First-principles data

triclinic As$_4$In$_7$PSb$_2$ (space group P1, #1), neutral $\mathrm{As_{Sb}}$ center (site 1 of 2), relative to the pure elements, supercell of 28 atoms / r2SCAN / E$_{form}$ -0.34 eV
Ca3Al4Sn2 (space group P31m), neutral Ca-on-Sn antisite, 54-atom cell, from the pure elements / MACE-MPA-0 (machine-learned potential) / E$_{form}$ 2.12 eV
Ba3Sc2NbO9 (space group P-3m1), neutral H interstitial, 30-atom cell, from the pure elements / HSE06 (remark: doubtful: it includes the strain energy of another functional's geometry) / E$_{form}$ -2.38 eV
Ca3Zn (space group Cmcm), neutral Ca vacancy (6-fold site), 24-atom cell, Ca-rich / AM05 (remark: doubtful: it includes the strain energy of another functional's geometry) / E$_{form}$ 1.45 eV
tetragonal CuGe$_3$Pd$_4$Sr$_2$ (space group P-4m2, #115), neutral $\mathrm{v_{Pd}}$ center (site 2 of 3), relative to the pure elements, supercell of 30 atoms / HSE06 (remark: doubtful: it includes the strain energy of another functional's geometry) / E$_{form}$ 1.80 eV
HfTiS2Se2 (space group C2/m), neutral S vacancy, 36-atom cell, from the pure elements / rVV10 / E$_{form}$ 2.85 eV
trigonal Al$_3$Mg$_3$RhSi$_2$ (space group P31m, #157), neutral $\mathrm{v_{Si}}$ center, relative to the pure elements, supercell of 54 atoms / BEEF-vdW (remark: doubtful: it includes the strain energy of another functional's geometry) / E$_{form}$ 0.79 eV
hexagonal Ag$_3$Pt$_{13}$ (space group P-6m2, #187), neutral $\mathrm{v_{Ag}}$ center (site 1 of 2), Pt-rich case, periodic cell with 48 atoms / HSE06 (remark: doubtful: it includes the strain energy of another functional's geometry) / E$_{form}$ 1.20 eV
La5Sb3Br (space group P63/mcm), neutral Br vacancy, 36-atom cell, from the pure elements / PBEsol / E$_{form}$ 3.32 eV
RhCu2Zn5 (space group C2/m), neutral Rh-on-Zn antisite (next to 4 Cu, 2 Rh and 6 Zn), 32-atom cell, from the pure elements / PBEsol (remark: doubtful) / E$_{form}$ 0.01 eV
rhombohedral CoRu$_5$ (space group R32, #155), neutral $\mathrm{v_{Ru}}$ center (next to 2 Co and 10 Ru), Ru-rich case, periodic cell with 24 atoms / r2SCAN (remark: doubtful: it includes the strain energy of another functional's geometry) / E$_{form}$ 1.85 eV
rhombohedral As$_3$SeTe$_4$Y$_8$ (space group R-3m, #166), neutral $\mathrm{Y_{i}}$ center, relative to the pure elements, supercell of 32 atoms / r2SCAN / E$_{form}$ 4.87 eV
tetragonal ordered In$_{0.5}$Ga$_{0.5}$S (space group I4/mcm, #140), neutral $\mathrm{S_{i}}$ center, relative to the pure elements, supercell of 32 atoms / r²SCAN+SOC (remark: doubtful: it includes the strain energy of another functional's geometry) / E$_{form}$ 1.76 eV
trigonal S$_2$Se$_2$TaW (space group P3m1, #156), neutral $\mathrm{v_{Se}}$ center (next to 3 Ta), relative to the pure elements, supercell of 24 atoms / r²SCAN+rVV10 (remark: doubtful: it includes the strain energy of another functional's geometry) / E$_{form}$ 2.35 eV
cubic AlIrRuZr (space group F-43m, #216), neutral $\mathrm{Zr_{Ru}}$ center, relative to the pure elements, supercell of 32 atoms / PBEsol / E$_{form}$ 2.37 eV
monoclinic AlGaInP$_3$ (space group Pm, #6), neutral $\mathrm{In_{Al}}$ center (site 2 of 2), relative to the pure elements, supercell of 24 atoms / HSE06 (remark: doubtful: it includes the strain energy of another functional's geometry) / E$_{form}$ 0.84 eV